First-principles data

r2SCAN+rVV10 predicts that Ti$_{5}$Sn$_{3}$O (space group P6$_{3}$/mcm, hexagonal) has a magnetic moment of 0.00 μB/atom. r2SCAN, with independent particles gives HfCuSi (space group I4/mmm) an extinction coefficient k of the film at 193 nm of 2.29, a thin-film refractive index (n) at λ = 193 nm of 2.01 and a thickness needed to block 193 nm light to OD 3 of 46 nm. the bands' velocities (r2SCAN, with PBEsol's spin-orbit correction) predicts that IrSn (space group P-62m, hexagonal) (spin-orbit: if heavy) has an unscreened plasma frequency ω$_{p}$ from the r²SCAN functional of 5.36 eV. r2SCAN+rVV10 gives MgZrOsSn (space group F-43m, cubic) a theoretical smallest direct band-gap energy E$_{g}$,dir of 0.79 eV. r2SCAN predicts that Mg2ZnS3 (space group Cmc21) (remark: without LO-TO splitting) has a highest-frequency Γ mode without LO–TO splitting of 350 cm⁻¹. r2SCAN+U predicts that BaCu$_{14}$O$_{8}$ (space group Pban, orthorhombic) has a volume per atom of 14.3 Å^3/atom. HSE06 predicts that Nb2Fe4ZnSn (space group R-3m) has a theoretical bandgap energy of 0.00 eV. r2SCAN+rVV10 predicts that BPH$_{2}$ (space group P3m1, trigonal) has a G-modulus of 33 GPa and an elastic modulus (E) of 79 GPa.